Calculated properties

## gas-phase ion-pair formation e⁻ + HfCpH2 → HfCpH⁺ + H⁻ + e⁻
B2GP-PLYP-D3(BJ)//ωB97X-D3(BJ) results
remark: not checked against measurements
0 K thermochemical threshold energy: 8.72 eV

## the gas-phase dissociative electron attachment e⁻ + RhH(CO)3 → Rh(CO)3 + H⁻
CCSD(T)//ωB97X-D3(BJ) results
remark: not checked against measurements
0 K thermochemical threshold energy: 2.36 eV

## the gas-phase dissociative electron attachment e⁻ + TaF(NH2) → Ta(NH2) + F⁻
r²SCAN-D4//ωB97X-D3(BJ) results
remark: not checked against measurements; a ground state's spin is unsure
0 K thermochemical threshold energy: 3.36 eV

## gas-phase dissociative electron attachment e⁻ + Sn(O)Me → SnO + CH3⁻
ωB97M-V//ωB97X-D3(BJ) results
remark: not checked against measurements
0 K thermochemical threshold energy: 0.58 eV

## gas-phase dissociative ionization e⁻ + dmae → (CH3)2NCH2CH2⁺ (rearranged) + O + 2 e⁻, parent molecule: 2-dimethylaminoethoxyl radical
ωB97M-V//ωB97X-D3(BJ) results
remark: not checked against measurements
0 K thermochemical threshold energy: 8.71 eV

## the gas-phase dissociative electron attachment e⁻ + MgCl(NCO) → MgCl⁻ + NCO
CCSD(T)//ωB97X-D3(BJ) results
remark: not checked against measurements
0 K thermochemical threshold energy: 3.20 eV

## gas-phase reaction e + SiH<sub>2</sub>I<sub>2</sub> → SiH<sub>2</sub>I + I⁺ + 2e
r²SCAN-D4//ωB97X-D3(BJ) results
remark: not checked against measurements
0 K thermochemical threshold energy: 13.34 eV

## gas-phase dissociative electron attachment e⁻ + RhCp2 → RhCp + Cp⁻
ωB97M-V//ωB97X-D3(BJ) results
remark: not checked against measurements
0 K thermochemical threshold energy: 1.90 eV

## gas-phase dissociative electron attachment e⁻ + NbF4(NHMe) → NbF3(NHMe) + F⁻
ωB97M-V//ωB97X-D3(BJ) results
remark: not checked against measurements
0 K thermochemical threshold energy: 2.00 eV

## gas-phase dissociative electron attachment e⁻ + Si(NMe2)3(OiPr) → Si(NMe2)3⁻ + OiPr
r²SCAN-D4//ωB97X-D3(BJ) results
remark: not checked against measurements
0 K thermochemical threshold energy: 4.03 eV

## gas-phase dissociative ionization e⁻ + AlMe2(GeH3) → AlMe(GeH3)⁺ + CH3 + 2 e⁻
PBE0-D3(BJ)//ωB97X-D3(BJ) results
remark: not checked against measurements
0 K thermochemical threshold energy: 9.59 eV

## ion-pair process e⁻ + ZrCl<sub>3</sub>(NC<sub>4</sub>H<sub>8</sub>)(g) → ZrCl<sub>3</sub>⁻(g) + NC<sub>4</sub>H<sub>8</sub>⁺(g, rearranged) + e⁻, ligand: pyrrolidino
B2GP-PLYP-D3(BJ)//ωB97X-D3(BJ) results
remark: not checked against measurements; a ground state's spin is unsure; spin-contaminated
0 K thermochemical threshold energy: 7.88 eV

## gas-phase electron–IrFCl2 collision process yielding the IrCl2⁺ fragment ion, a neutral F atom and 2 free electrons
PBE0-D3(BJ)//ωB97X-D3(BJ) results
remark: not checked against measurements
0 K thermochemical threshold energy: 12.98 eV

## the gas-phase dissociative ionization e⁻ + SnH3(NHtBu) → SnH2(NHtBu) + H⁺ + 2 e⁻
PBE0-D3(BJ)//ωB97X-D3(BJ) results
remark: not checked against measurements
0 K thermochemical threshold energy: 16.53 eV

## dissociative electron attachment to gas-phase RhF<sub>2</sub>(NH<sub>2</sub>) yielding F⁻ and RhF(NH<sub>2</sub>)
ωB97M-V//ωB97X-D3(BJ) results
remark: not checked against measurements; a ground state's spin is unsure
0 K thermochemical threshold energy: 0.08 eV

## gas-phase dissociative ionization e⁻ + InMe → In⁺ + CH3 + 2 e⁻
ωB97M-V//ωB97X-D3(BJ) results
remark: not checked against measurements
0 K thermochemical threshold energy: 7.98 eV